Simulation summary

crystal; space group; case; theory; result; observed
Ir4ZnAl3; Pmmm; -; DFT-r2SCAN; bulk modulus B0 247 GPa; -
LiBe2BO4; Pnma; -; DFT-r2SCAN; average volume per atom 7.0 Å³/atom; -
BeSiP2; Pna2_1; (110) surface; r2SCAN+rVV10; E_surf 1.22 J/m^2; -
ZnWN2; P6_3mc; -; DFT-HSE06; theoretical E_gap 0.62 eV; -
ZrTe2; Fd-3m; -; r2SCAN+D4; net spin moment 0.00 μB/atom; -
3R-MoTe2; R3m; -; optB86b-vdW; "ρ_calc 7.63 g/cm^3; decomposition energy (negative if stable) -74 meV per atom"; MoTe2 (P63/mmc): density = 7.7 g/cm³
BaAuAs; P63/mmc; (10-12) surface; DFT-r2SCAN; E_surf 0.60 J/m^2; -
Ni3Sn-type Mn3Sn; -; (11-20) surface; DFT-r2SCAN; work function Φ 4.14 eV; -
BaSr2PdBO2N; P4/nmm; -; r2SCAN+rVV10; "ρ_calc 5.84 g/cm^3; decomposition energy (negative if stable) 66 meV per atom; cohesive energy per atom 5.38 eV/atom; D(EF) 0.04 per eV per atom"; -
HfNiSi; Pnma; -; DFT-r2SCAN; theoretical E_gap 0.00 eV; -
SmScAl; I4/mmm; -; DFT-r2SCAN; "ρ_calc 4.66 g/cm^3; decomposition energy (negative if stable) 51 meV per atom; D(EF) 0.93 per eV per atom"; -
ZnInGaSnN4; I-4; neutral Ga vacancy, Ga-rich regime; DFT-r2SCAN; defect formation enthalpy ΔHf 6.57 eV; -
NaNbO3; R3c; -; r2SCAN+rVV10; "energy separation to the next conduction band at the CBM 0.00 eV; minimum splitting between the top two valence bands near the VBM 0.00 eV; effective hole mass mh* along the direction of smallest mass 3.94 m_0; mh* along the heaviest direction 3.96 m_0; depth of the highest opposite-spin valence state below the valence band maximum 0.00 eV; vertical energy spacing from the valence band edge to the next band below 0.00 eV"; -
HfSnS3; Pnma; H interstitial defect; r2SCAN+rVV10, against HSE06's band edges; "donor level below the CBM 0.39 eV; acceptor level above the VBM 1.28 eV; depth ΔE of the deepest defect level from the closer of Ec and Ev 0.39 eV"; -
RhIrP; Pnma; -; DFT-r2SCAN; heat of formation -0.49 eV/atom; -
Cd2Si2SbAs3; Pc; (100) surface; HSE06, as a correction to r2SCAN+rVV10; "HSE06 ionization potential 5.18 eV; depth of the HSE06 conduction band minimum below the vacuum level 3.78 eV"; -
Li2PrNdTe4; P2/m; -; the study of doping limits (r2SCAN, against HSE06's band edges); CBM energy minus n-type Fermi-level pinning energy -0.69 eV; -
InGaAs2; Pna2_1; -; DFT-r2SCAN; "elastic shear modulus 36 GPa; elastic modulus 92 GPa"; -
Sc7IrMo8O32; C2/m; -; r2SCAN+U; heat of formation -2.64 eV/atom; -
Ti3O3N2; Cmcm; (100) surface; DFT-r2SCAN; E_surf 1.06 J/m^2; -
gamma-Si3N4; -; -; DFT-r2SCAN; "ρ_calc 4.03 g/cm^3; decomposition energy (negative if stable) 167 meV per atom; cohesive energy per atom 5.84 eV/atom"; "density = 4.03 g/cm³ (γ, spinel); Si3N4 (hexagonal): cohesive energy = 5.93 eV per atom (atomization energy from thermochemical data at 298 K)"
ScRh3Ge2; P6_3/mmc; -; DFT-r2SCAN; net spin moment 0.00 μB/atom; -
Be7H12F2; P3_2; -; DFT-HSE06; theoretical lowest direct bandgap 7.44 eV; -
Mo2Ru5Zn3; Cmcm; -; DFT-r2SCAN; "elastic shear modulus 94 GPa; elastic modulus 248 GPa"; -
KLaNb4O12; Pmc2_1; -; DFT-r2SCAN; average volume per atom 13.3 Å³/atom; -
LiCa2Mg12Ni4AlO20; Cm; -; r2SCAN+U+rVV10; "closest approach in energy of the next band to the lowest conduction band in the vicinity of the CBM 0.09 eV; effective electron mass mn* in the direction of lowest mass 1.88 m_0; energy separation between the CBM and the opposite-spin conduction band edge 0.00 eV; energy separation to the next conduction band at the CBM 0.11 eV; minimum splitting between the top two valence bands near the VBM 0.15 eV; effective hole mass mh* along the direction of smallest mass 1.12 m_0"; -
GeTa2O6; Cc; -; r2SCAN+rVV10; heat of formation -2.73 eV/atom; -
NaDyO2; R-3m; -; r2SCAN+rVV10, without spin-orbit coupling, averaged at 300 K, over all directions; average hole effective mass 3.00 m_0; -
KAcS2; R-3m; S vacancy; the study of a defect in DD-RSH-CAM (with r2SCAN's lattice and size correction); "EC − ED of the anion vacancy (DD-RSH-CAM) 0.93 eV; DD-RSH-CAM depth of the defect's deepest level from the nearer band edge 2.05 eV"; -
Cs2Te; Pnma; -; HSE06+D3; "theoretical lowest direct bandgap 2.79 eV; theoretical Eg^SOC 2.65 eV; ρ_calc 4.75 g/cm^3; decomposition energy (negative if stable) -157 meV per atom"; -
MoB4; R-3m; (10-11) surface; r2SCAN+rVV10; E_surf 2.74 J/m^2; -
WTe2; R3m; -; r2SCAN+D4; bulk modulus B0 37 GPa; -